Formula & Symmetry & Theory & Remark & Result \\
\hline
Co$_{2}$CuGe$_{3}$ & No. 185 & r2SCAN & the magnetic order is undecided & largest atomic moment 0.41 μB; magnetisation 0.00 T; size of the spin polarisation at Fermi level 0.00 %; lead of parallel spins over the best other order -2 meV per magnetic atom \\
CrFeAs$_{2}$ & No. 58 & r2SCAN & the magnetic order is undecided & largest atomic moment 2.82 μB; magnetisation 1.01 T; size of the spin polarisation at Fermi level 54 %; lead of parallel spins over the best other order 4 meV per magnetic atom \\
Cu$_{2}$NiHfO$_{6}$ & No. 146 & r2SCAN+U & - & largest atomic moment 1.52 μB; magnetisation 0.23 T; lead of parallel spins over the best other order -62 meV per magnetic atom \\
tetragonal C3 Mn1 Th2 Y1 & P4/mmm, tetragonal & r2SCAN & the magnetic order is undecided & largest atomic moment 3.02 μB; magnetisation 0.00 T; size of the spin polarisation at Fermi level 0.00 %; lead of parallel spins over the best other order -1 meV per magnetic atom \\
Ti$_{3}$Cr$_{2}$MnGe$_{3}$ & No. 38 & r2SCAN & - & largest atomic moment 3.15 μB; magnetisation 0.50 T; size of the spin polarisation at Fermi level 36 %; lead of parallel spins over the best other order 143 meV per magnetic atom \\
BiCo$_{2}$GaO$_{5}$ & No. 1 & r2SCAN+U+rVV10 & - & largest atomic moment 2.61 μB; magnetisation 0.08 T; lead of parallel spins over the best other order -38 meV per magnetic atom \\
Fe$_{2}$GaVO$_{6}$ & No. 146 & HSE06 & - & largest atomic moment 3.99 μB; magnetisation 0.93 T; lead of parallel spins over the best other order -97 meV per magnetic atom \\
La3Cr2N6 & I4/mmm & r2SCAN & - & largest atomic moment 1.22 μB; magnetisation 0.00 T; size of the spin polarisation at Fermi level 0.00 %; lead of parallel spins over the best other order -7 meV per magnetic atom \\
Fe$_{6}$Al$_{9}$Ge & No. 129 & r2SCAN & - & largest atomic moment 1.11 μB; magnetisation 0.00 T; size of the spin polarisation at Fermi level 0.00 % \\
NiSn$_{2}$O$_{5}$ & No. 14 & r2SCAN+U+rVV10 & - & largest atomic moment 1.64 μB; magnetisation 0.00 T; lead of parallel spins over the best other order -64 meV per magnetic atom \\
Ni$_{3}$CoO$_{4}$ & No. 65 & HSE06 & - & largest atomic moment 2.60 μB; magnetisation 0.16 T; lead of parallel spins over the best other order -95 meV per magnetic atom \\
PtTiF$_{7}$ & No. 139 & r2SCAN+rVV10 & - & largest atomic moment 0.40 μB; magnetisation 0.00 T; lead of parallel spins over the best other order -11 meV per magnetic atom \\
NaCoC & No. 64 & r2SCAN & - & largest atomic moment 0.56 μB; magnetisation 0.00 T; size of the spin polarisation at Fermi level 0.00 %; lead of parallel spins over the best other order -21 meV per magnetic atom \\
FeGa$_{2}$Sn & No. 2 & r2SCAN & - & largest atomic moment 2.41 μB; magnetisation 0.00 T; size of the spin polarisation at Fermi level 0.00 %; lead of parallel spins over the best other order -98 meV per magnetic atom \\
NiGaF$_{5}$ & No. 52 & r2SCAN+U & the magnetic order is undecided & largest atomic moment 1.75 μB; magnetisation 0.30 T; lead of parallel spins over the best other order -1 meV per magnetic atom \\
Sc2MnCo3 & P63/mmc & r2SCAN+rVV10 & - & largest atomic moment 3.11 μB; magnetisation 0.87 T; size of the spin polarisation at Fermi level 40 %; lead of parallel spins over the best other order 40 meV per magnetic atom \\
Cu$_{4}$Cd$_{4}$MnFe$_{3}$Sn$_{4}$O$_{20}$ & No. 25 & r2SCAN+U & - & largest atomic moment 3.83 μB; magnetisation 0.00 T; lead of parallel spins over the best other order -182 meV per magnetic atom \\
Mn2Ti6N9 & P-31m & r2SCAN & - & largest atomic moment 3.87 μB; magnetisation 0.60 T; size of the spin polarisation at Fermi level 87 %; lead of parallel spins over the best other order 12.5 meV per magnetic atom \\
Ge$_{3}$MoO$_{6}$ & No. 31 & r2SCAN+U & - & largest atomic moment 1.44 μB; magnetisation 0.00 T; size of the spin polarisation at Fermi level 0.00 %; lead of parallel spins over the best other order -100 meV per magnetic atom \\
WFe2CoP2 & Pmn21 & revTPSS & the magnetic order is undecided & largest atomic moment 1.86 μB; magnetisation 0.41 T; size of the spin polarisation at Fermi level 17 %; lead of parallel spins over the best other order 6 meV per magnetic atom \\
Fe2AlSn & P4/nmm & r2SCAN & the magnetic order is undecided & largest atomic moment 2.77 μB; magnetisation 0.86 T; size of the spin polarisation at Fermi level 31 %; lead of parallel spins over the best other order 2 meV per magnetic atom \\
V$_{2}$ZnSi$_{3}$ & No. 5 & r2SCAN & - & largest atomic moment 0.65 μB; magnetisation 0.01 T; size of the spin polarisation at Fermi level 3 % \\
Y2TiN2 & Cm & r2SCAN & the magnetic order is undecided & largest atomic moment 0.68 μB; magnetisation 0.03 T; size of the spin polarisation at Fermi level 3 %; lead of parallel spins over the best other order -1 meV per magnetic atom \\
CuSc2O3(TeO3) & P21/c & r2SCAN & - & largest atomic moment 0.65 μB; magnetisation 0.00 T; lead of parallel spins over the best other order -5 meV per magnetic atom \\